First-principles data

Zr3As2 (Pnma, no. 62)
functional: r²SCAN
unscreened intraband plasma energy: 2.12 eV
minimum unscreened ħω_p over polarizations: 1.76 eV
lowest plasmon frequency: 18.66 eV
solar absorptance of an opaque sample: 48 %
VLT (10 nm film): 31 %
hyperbolic bandwidth: 0.00 eV

Mg2Zn2In (P4/mbm)
functional: r²SCAN
unscreened intraband plasma energy: 7.25 eV
minimum unscreened ħω_p over polarizations: 6.44 eV
lowest plasmon frequency: 2.22 eV
transparency window width above the plasmon energy: 0.00 eV
quasi-static Q_LSPR (−ε1/ε2) at 633 nm: 1.8
solar absorptance of an opaque sample: 19 %

ScPd2Ge3 (I4/mmm, no. 139)
functional: r²SCAN
unscreened intraband plasma energy: 3.63 eV
minimum unscreened ħω_p over polarizations: 1.68 eV
lowest plasmon frequency: 15.45 eV
quasi-static Q_LSPR (−ε1/ε2) at 633 nm: 0.26
solar absorptance of an opaque sample: 38 %
VLT (10 nm film): 19 %

La2Cu2Zn3 (C2/m, no. 12)
functional: r²SCAN
unscreened intraband plasma energy: 3.81 eV
minimum unscreened ħω_p over polarizations: 3.07 eV
lowest plasmon frequency: 12.08 eV
quasi-static Q_LSPR (−ε1/ε2) at 633 nm: 0.44
solar absorptance of an opaque sample: 33 %
VLT (10 nm film): 22 %

ZnNb6S8 (P-3, no. 147)
functional: r²SCAN
unscreened intraband plasma energy: 2.45 eV
minimum unscreened ħω_p over polarizations: 1.44 eV
lowest plasmon frequency: 21.42 eV
solar absorptance of an opaque sample: 56 %
VLT (10 nm film): 28 %
hyperbolic bandwidth: 0.13 eV

Mg8PdZn2 (C2/m, no. 12)
functional: r²SCAN
unscreened intraband plasma energy: 6.04 eV
minimum unscreened ħω_p over polarizations: 5.66 eV
lowest plasmon frequency: 11.48 eV
quasi-static Q_LSPR (−ε1/ε2) at 633 nm: 1.2
solar absorptance of an opaque sample: 21 %
VLT (10 nm film): 18 %

β-elemental tin (I41/amd, no. 141)
functional: r²SCAN
unscreened intraband plasma energy: 9.06 eV
minimum unscreened ħω_p over polarizations: 8.52 eV
lowest plasmon frequency: 13.77 eV
quasi-static Q_LSPR (−ε1/ε2) at 633 nm: 1.2
solar absorptance of an opaque sample: 17 %
VLT (10 nm film): 12 %

SrLaPdPt (Amm2, no. 38)
functional: r²SCAN
unscreened intraband plasma energy: 3.90 eV
minimum unscreened ħω_p over polarizations: 3.46 eV
lowest plasmon frequency: 10.14 eV
solar absorptance of an opaque sample: 50 %
VLT (10 nm film): 35 %
hyperbolic bandwidth: 0.00 eV

Nb2MoS6 (C2/m)
functional: r2SCAN+rVV10
unscreened intraband plasma energy: 1.56 eV
minimum unscreened ħω_p over polarizations: 0.92 eV
lowest plasmon frequency: 21.64 eV
solar absorptance of an opaque sample: 62 %
VLT (10 nm film): 32 %
hyperbolic bandwidth: 0.11 eV

Sc6Ni2Au (Immm, no. 71)
functional: r²SCAN
unscreened intraband plasma energy: 1.71 eV
minimum unscreened ħω_p over polarizations: 1.53 eV
lowest plasmon frequency: 12.84 eV
quasi-static Q_LSPR (−ε1/ε2) at 633 nm: 0.21
solar absorptance of an opaque sample: 43 %
VLT (10 nm film): 30 %

Pd2Ag6Au (P42/mnm)
functional: r²SCAN
unscreened intraband plasma energy: 7.10 eV
quasi-static Q_LSPR (−ε1/ε2) at 633 nm: 0.75
solar absorptance of an opaque sample: 28 %
VLT (10 nm film): 38 %
hyperbolic bandwidth: 0.00 eV
interband ε2 averaged over 800–2500 nm: 7.4

BaSrAuGa (Amm2, no. 38)
functional: r²SCAN
unscreened intraband plasma energy: 3.14 eV
minimum unscreened ħω_p over polarizations: 1.86 eV
lowest plasmon frequency: 8.39 eV
quasi-static Q_LSPR (−ε1/ε2) at 633 nm: 0.26
solar absorptance of an opaque sample: 47 %
VLT (10 nm film): 43 %

PdAuAl4 (P4/mmm, no. 123)
functional: r²SCAN
unscreened intraband plasma energy: 7.96 eV
minimum unscreened ħω_p over polarizations: 7.88 eV
lowest plasmon frequency: 2.57 eV
transparency window width above the plasmon energy: 0.00 eV
quasi-static Q_LSPR (−ε1/ε2) at 633 nm: 4.6
solar absorptance of an opaque sample: 21 %

Zr2RhAl3 (P63/mmc, no. 194)
functional: r²SCAN
unscreened intraband plasma energy: 3.03 eV
minimum unscreened ħω_p over polarizations: 2.50 eV
lowest plasmon frequency: 17.54 eV
solar absorptance of an opaque sample: 45 %
VLT (10 nm film): 25 %
hyperbolic bandwidth: 0.00 eV

CaLaMg (P4/nmm, no. 129)
functional: r²SCAN
unscreened intraband plasma energy: 3.19 eV
lowest plasmon frequency: 9.87 eV
quasi-static Q_LSPR (−ε1/ε2) at 633 nm: 0.85
solar absorptance of an opaque sample: 32 %
VLT (10 nm film): 37 %
hyperbolic bandwidth: 0.00 eV

La2MgRh3Ga4 (P-4m2, no. 115)
functional: r²SCAN
unscreened intraband plasma energy: 3.91 eV
minimum unscreened ħω_p over polarizations: 2.34 eV
lowest plasmon frequency: 13.57 eV
quasi-static Q_LSPR (−ε1/ε2) at 633 nm: 0.31
solar absorptance of an opaque sample: 36 %
VLT (10 nm film): 27 %

Sc5Pt9Si7 (P-6, no. 174)
functional: r²SCAN
unscreened intraband plasma energy: 1.36 eV
minimum unscreened ħω_p over polarizations: 1.08 eV
lowest plasmon frequency: 19.21 eV
solar absorptance of an opaque sample: 50 %
VLT (10 nm film): 20 %
hyperbolic bandwidth: 0.00 eV

Ca3ScHf2P6 (C2/m)
functional: r²SCAN
unscreened intraband plasma energy: 2.74 eV
minimum unscreened ħω_p over polarizations: 2.10 eV
lowest plasmon frequency: 16.97 eV
solar absorptance of an opaque sample: 61 %
VLT (10 nm film): 36 %
hyperbolic bandwidth: 0.00 eV

ordered ScTe0.25Se0.75 (Pmmm, no. 47)
functional: r²SCAN
unscreened intraband plasma energy: 4.55 eV
minimum unscreened ħω_p over polarizations: 3.61 eV
lowest plasmon frequency: 2.24 eV
transparency window width above the plasmon energy: 0.00 eV
quasi-static Q_LSPR (−ε1/ε2) at 633 nm: 0.91
solar absorptance of an opaque sample: 44 %

MgZn2-type HoTc2
functional: r²SCAN
unscreened intraband plasma energy: 4.06 eV
minimum unscreened ħω_p over polarizations: 3.95 eV
lowest plasmon frequency: 10.30 eV
quasi-static Q_LSPR (−ε1/ε2) at 633 nm: 0.27
solar absorptance of an opaque sample: 32 %
VLT (10 nm film): 15 %

Ba2MgAg2 (C2/m)
functional: r²SCAN
unscreened intraband plasma energy: 2.70 eV
minimum unscreened ħω_p over polarizations: 2.42 eV
lowest plasmon frequency: 7.86 eV
quasi-static Q_LSPR (−ε1/ε2) at 633 nm: 0.92
solar absorptance of an opaque sample: 35 %
VLT (10 nm film): 46 %

HfRh4Zn2Sn (P4/mmm, no. 123)
functional: r²SCAN
unscreened intraband plasma energy: 3.36 eV
minimum unscreened ħω_p over polarizations: 3.23 eV
lowest plasmon frequency: 16.89 eV
solar absorptance of an opaque sample: 47 %
VLT (10 nm film): 19 %
hyperbolic bandwidth: 0.00 eV

V2CrCoIr2Al2 (P-4m2, no. 115)
functional: r²SCAN
unscreened intraband plasma energy: 2.29 eV
minimum unscreened ħω_p over polarizations: 2.12 eV
lowest plasmon frequency: 20.22 eV
solar absorptance of an opaque sample: 48 %
VLT (10 nm film): 16 %
hyperbolic bandwidth: 0.00 eV

Mg4IrPd3 (P4/mmm, no. 123)
functional: r²SCAN
unscreened intraband plasma energy: 5.43 eV
minimum unscreened ħω_p over polarizations: 5.17 eV
lowest plasmon frequency: 15.10 eV
quasi-static Q_LSPR (−ε1/ε2) at 633 nm: 0.87
solar absorptance of an opaque sample: 31 %
VLT (10 nm film): 35 %